Computed values

Formula, Space group, Case, Theory, Remark, Result
extra yttrium atom in fluorosilicate glass (SiOF) with F content of 7%, -, mean over cells' lowest sites, r²SCAN, not checked against measurements; the glass is a bond-switching model, (3+/+) level relative to the valence band maximum 2.16 eV
diamond cubic elemental silicon, -, "pair made of a substitutional tellurium dopant and a substitutional antimony dopant, net spin 0 μB at charge +1 and 1 μB at charge 0", DD-r2SCAN, it has rearranged away from the named sites; depends on the cell's size, (+/0) level relative to the valence band maximum 1.00 eV; (+/0) level's depth below the conduction band minimum 0.15 eV
A-lanthanum sesquioxide, -, "lanthanum-site vanadium, net spin 3 μB at charge -1 and 4 μB at charge -2, in a metastable form at charge -2", DD-r2SCAN, the host itself traps this carrier about as well, (-/2-) level relative to the valence band maximum 5.43 eV; (-/2-) level's depth below the conduction band minimum 0.60 eV
O interstitial in amorphous In-Zn-O (In:Zn = 2:1), -, "at a site where it rests at charge 0 as a peroxide ion, with O bonded to In at 2.21 Å, In at 2.37 Å, and O bonded to In at 2.18 Å, In at 2.18 Å", r²SCAN, "a learned potential made the glass; not checked against measurements, and a related check on crystals missed; one site in one model; includes a lasting rearrangement of the glass", (0/2-) level relative to the valence band maximum 0.49 eV
wurtzite beryllium monoxide, P63mc, iron at an interstitial site, r2SCAN with HSE06 band edges, a lower state may be missing; less sure for a partly filled d or f shell; an unsure finite-size correction; the carriers may be the host's own; a charge may not be stable; the host's gap may be too narrow; the guest may have taken a host atom's site, (4+/3+) level relative to the valence band maximum 0.31 eV; (4+/3+) level's depth below the conduction band minimum 9.25 eV
zinc-blende cadmium monosulfide, F-43m, silver at an interstitial site, DD-RSH-CAM + a hydrogenic model with r2SCAN's band mass, a lower state may be missing; less sure for a partly filled d or f shell; this method missed its lab check, (+/0) level relative to the valence band maximum 2.65 eV; (+/0) level's depth below the conduction band minimum 0.03 eV
a-SiO2 with one OH per six Si and one extra Y atom, -, mean over cells' lowest sites, r2SCAN+rVV10 on r2SCAN geometries, not checked against measurements; the glass is a bond-switching model, (3+/+) level relative to the valence band maximum 1.65 eV; (+/0) level relative to the valence band maximum 5.24 eV
orthorhombic Sb2Se3, Pnma, "Gd on Sb's site, on the 4c site with 6 Se neighbours at a mean 2.95 Å", HSE06, the carriers may be the host's own; 4f levels left out, (2+/0) level relative to the valence band maximum 0.34 eV; (2+/0) level's depth below the conduction band minimum 1.11 eV
α-quartz GeO2, P3121, Pt on Ge's site, r2SCAN with HSE06 band edges, "spin-orbit coupling matters here, and is left out; less sure for a partly filled d or f shell; a charge may not be stable; an unsure finite-size correction; the host's gap may be too narrow", (2-/3-) level relative to the valence band maximum 5.24 eV; (2-/3-) level's depth below the conduction band minimum 0.24 eV
wurtzite GaN, P63mc, "Be on Ga's site next to Be on Ga's site, in its lowest form at each charge", r²SCAN, the pair may not be bound; not checked against measurements, (-/2-) level relative to the valence band maximum 0.70 eV; pressure coefficient of the energy separation from the VBM up to the (-1/-2) level -16 meV/GPa; rate of change with pressure of EC − ET for the (-1/-2) level 52 meV/GPa
tetragonal ordered Ga0.5Al0.5Sb, P-4m2, "gallium-site bismuth, an ordered alloy", r2SCAN+rVV10 with HSE06 band edges, "spin-orbit coupling matters here, and is left out", (+/0) level relative to the valence band maximum 0.51 eV; (+/0) level's depth below the conduction band minimum 0.58 eV
cristobalite-like germanium(IV) selenide, I-42d, germanium-site lead, DD-RSH-CAM, "spin-orbit coupling matters here, and is left out", (0/2-) level relative to the valence band maximum 1.96 eV; (0/2-) level's depth below the conduction band minimum 0.89 eV
luzonite Ga0.75Al0.25As, -, "iron at an interstitial site, an ordered alloy", DD-RSH-CAM, a lower state may be missing; a less sure level; less sure for a partly filled d or f shell; this method missed its lab check, (2+/+) level relative to the valence band maximum 0.94 eV; (2+/+) level's depth below the conduction band minimum 0.95 eV
cubic ordered Ga0.25Al0.75P, P-43m, "platinum at an interstitial site, an ordered alloy", HSE06, "a lower state may be missing; spin-orbit coupling matters here, and is left out; less sure for a partly filled d or f shell; this method missed its lab check", (+/0) level relative to the valence band maximum 0.48 eV; (+/0) level's depth below the conduction band minimum 1.82 eV
interstitial Cl inside the layer in free-standing monolayer ZrNCl (β), -, -, r2SCAN+rVV10+SOC, the same atoms are lower as another defect; its charges may be different centres; such values missed their lab check, (0/-) level relative to the valence band maximum 2.01 eV; (0/-) level's depth below the conduction band minimum 0.18 eV; (0/-1) charge transition level relative to the vacuum level -4.93 eV
zinc-blende GaAs, F-43m, "interstitial Ir, in its lowest form at each charge", HSE06, the spin is unsure, (+/0) level relative to the valence band maximum 0.48 eV; pressure coefficient of the energy separation from the VBM up to the (+1/0) level -7 meV/GPa; rate of change with pressure of EC − ET for the (+1/0) level 124 meV/GPa